First-principles data

crystal; space group; case; functional; remark; result
Al2SbAs; P-4m2; point defect N_As, chemically ordered alloy, growth conditions giving the lowest formation energy, Δμ(N) = -2.87 eV, Δμ(As) = -0.74 eV with respect to elemental N and As; r²SCAN+rVV10 with HSE06 band edges; "the defect may not keep this charge in a larger cell; not checked against measurements"; "formation energy in the -1 charge state with the Fermi level at the valence band maximum 4.26 eV; formation energy in the -2 charge state with the Fermi level at the valence band maximum 6.14 eV"
Ge dangling bond (backed by two Si and one Ge) with added NH2 near the interface of SiO2 on relaxed Si0.5Ge0.5(001); -; in the Si0.5Ge0.5, 0.9 Å away from interface 1; HSE06; "one site in one model; shallow levels aren't counted; a lower structure may be missing"; stable charge state for E_F from E_V to E_C in Si0.5Ge0.5 0.00 e
amorphous ternary oxide containing indium and zinc in a mole ratio of 5 to 1; -; "Zn atom (bonded to 4 O; 3.24 Å from the defect) at interstitial H (charge -1; as a hydroxyl; nearest metals In at 2.4 Å, In at 2.7 Å, In at 2.8 Å, In at 2.8 Å and Zn at 3.2 Å)"; HSE06 on r²SCAN geometries; "such values missed their lab check; a learned potential made the glass; it may ionize in a larger cell; metals trap two of the electrons, and in HSE06 such forms are almost never as stable as charge +1; includes a lasting rearrangement of the glass"; C_Q (e²qQ/h) of ⁶⁷Zn -24.0 MHz
bixbyite In2O3; -; nearest-neighbor Ga_In–N_O pair, q = +2, point group C1; HSE06 at r²SCAN's lattice; -; d(N–O) at the defect 1.349 angstrom
rhombohedral AlF3; -; point defect Ar_i; r²SCAN with HSE06 band edges; "a lower state may be missing; the carriers may be the host's own; a charge may not be stable"; "no-phonon line energy for electron trapping by the defect in charge state +1 9.06 eV; relaxation energy for electron capture in charge state +1 1.50 eV; mean phonon energy ħω for electron capture at q = +1 66 meV; Huang–Rhys factor (lower bound) for electron capture in the +1 charge state 22.7; configuration-coordinate crossing-point barrier for electron capture by the +1 charge state 9.49 eV; 300 K emission peak width (FWHM) for capture of a CBM electron by the +1 charge state 0.80 eV"
β-Si3N4(0001) with surface group densities of 6.0 nm⁻² for NH2 and 6.0 nm⁻² for NH; -; "etch step (*N)2Si(OH)2 + HF(g) → (*N)SiF(OH)2 + *NH (HF breaking the Si-N back bond; once the site has reacted with 1 H2O; the site also has a dative bond to *NH2), supercell cross-section 1.50 nm²"; transition-state theory on HSE06-D3(BJ)//r²SCAN+rVV10; "r2SCAN+rVV10 missed its lab check on barriers; a higher saddle may lie on the way; a lower path may exist; includes the relief of any strain from the step before"; "decadic logarithm of the barrier-crossing frequency per vacant site in s⁻¹ from the gas at 1 Torr and 250 °C -3.1; decadic logarithm of the barrier-crossing frequency per vacant site in s⁻¹ from the gas at 1 Torr and 600 °C -0.8; log base 10 of the per-second reaction rate constant of the adsorbed species at 25 °C -10.1; log base 10 of the per-second reaction rate constant of the adsorbed species at 250 °C -0.4; log base 10 of the per-second reaction rate constant of the adsorbed species at 600 °C 4.9"
Ge; -; nearest-neighbor S_Ge–O_i pair, minimum-energy configuration at every charge state; r2SCAN; -; "P_min (q = 0), lowest principal value of the elastic dipole tensor P_ij (P > 0 for expansion) -1.2 eV; intermediate principal elastic dipole component, charge 0 (sign convention: positive = expansive) 6.8 eV; largest principal value of the elastic dipole tensor in charge state 0 (positive for lattice expansion) 16.3 eV"
substitutional Sn on an Ga site near the amorphous Al2O3/amorphous InGaZnO4 interface; -; 2.5 Å into the amorphous InGaZnO4 from interface 2, at a site bonded to 4 O, Fermi level at the VBM of amorphous InGaZnO4, against grey Sn and α-Ga; HSE06; "one site in one model; not converged with the cell's size; a hybrid's energy for a metal is a doubtful reference; not checked against measurements"; formation energy of the +1 charge state -0.70 eV
polar orthorhombic (Pca21) ZrO2 with uncompensated vacancies on 1.56% of the O sites; -; (001) film at -2% biaxial strain, Zr32O63 cell, uniform polarization reversal through the tetragonal structure; LDA; "the same calculation in r2SCAN+rVV10 missed its lab check; real films switch at far lower fields"; "intrinsic coercive field from max. dE/dP along the path, forward switching 10.6 MV/cm; intrinsic E_c from the steepest slope of the path (backward) 10.6 MV/cm"
In-Ga-Zn oxide (amorphous, 1:1:2 metal atomic ratio); -; "O atom (bonded to 1 Ga and 3 Zn; to 1 Ga and 2 Zn without the defect; 2.44 Å from the defect) at an O vacancy with one H 2.4 Å away (charge -1; as H on metal; the missing O was bonded to 1 In, 1 Ga and 2 Zn; the metals nearest to the vacant site are Zn at 1.5 Å, Zn at 1.6 Å, In at 2.0 Å, Ga at 3.0 Å and Ga at 3.6 Å)"; r2SCAN; "such values missed their lab check; a learned potential made the glass; it may ionize in a larger cell; metals trap two of the electrons, and in HSE06 such forms are almost never as stable as charge +1; includes a lasting rearrangement of the glass"; "C_Q (e²qQ/h) of ¹⁷O 2.71 MHz; quadrupole asymmetry parameter η 0.17"
W2C; P-31m; V_C–N complex, lowest-energy C site, N coordinated to 6 W; RPBE on rescaled r²SCAN geometries; "not checked against measurements; the lowest interstitial has a host atom off its site, which may take a high barrier to reach; in the undisturbed crystal it would dissolve less, bind to vacancies more strongly and perhaps move faster; includes the vacancy's move to another kind of site"; "E_b of interstitial N to the vacancy (no ZPE, E_b > 0 for attraction) 1.10 eV; zero-point-corrected vacancy binding energy E_bind of interstitial N (ZPE from r2SCAN, positive when binding is favorable) 1.10 eV"
HfSiO4; I41/amd; vanadium (V, which isn't a vacancy) on Hf's site, charge -1, spin 1, about Cs symmetry; HSE06; -; "spin population summed over all Hf atoms 0.01 electrons; spin population summed over all O atoms 0.09 electrons; spin population summed over all Si atoms 0.01 electrons; spin population summed over all V atoms 1.90 electrons"
amorphous SiO2 with 4.1 F per nm²; -; "C atom (bonded to 3 C and Hf; one of 2 alike) of intact adsorbed Hf(MeCp)2Me(OMe), coverage 0.69 per nm²"; HSE06 ΔSCF on r²SCAN+rVV10 geometries; "not checked against measurements; one small patch, and a learned potential made the glass; the surface is metastable, as it has a lower form; partly dissociated, with a bond stretched by over 18%"; core-level C 1s binding-energy shift (relative to C bonded to 3 C and Hf in gaseous Hf(MeCp)2Me(OMe)) 0.55 eV
Si; Fd-3m; Mo on Si's site at the 90° Shockley partial, Burgers vector 1/6⟨112⟩, line along ⟨110⟩, glide plane (111), core structure: glide set, with the double-period reconstruction, one defect per 15.4 Å of line; r2SCAN; this method missed its lab check; "binding energy to the dislocation (positive = attractive) at a Fermi level 0.07 eV above the VBM 0.69 eV; binding energy to the dislocation (positive = attractive) at a Fermi level 0.59 eV above the VBM 0.97 eV"
baddeleyite-type HfO2; -; nearest-neighbor Ca_Hf–V_O pair, charge +1, spin 1/2, on the O site with 3 Hf at a mean 2.08 Å, about C1 symmetry, nucleus: O with 3 Hf at 2.04 to 2.19 Å, 2.54 Å from the atom with the most spin; HSE06; this charge is never the stable one; "a_iso(¹⁷O) -18.6 MHz; anisotropic part b of the ¹⁷O hyperfine interaction (A∥ = a_iso + 2b) -15.8 MHz; electric quadrupole interaction constant eQV_zz/h of O-17 -1.79 MHz; η 0.87; spin-up minus spin-down electron count in the atom's Voronoi cell 0.091 electrons; l = 0 projected spin population in the atom's PAW sphere 0.003 electrons"
diffusion of the interstitial F along the (113) twin boundary in C54 TiSi2; -; with a the shortest axis and c the longest; r2SCAN; "not checked against measurements; some host atoms leave their sites in the lowest form"; "migration barrier E_m, [1-10] direction 1.56 eV; in-plane diffusion barrier ⊥ [1-10] 1.80 eV; migration barrier along the easiest direction, referenced to bulk 1.22 eV; migration barrier in the easiest direction minus the bulk's, plus the segregation energy -1.36 eV"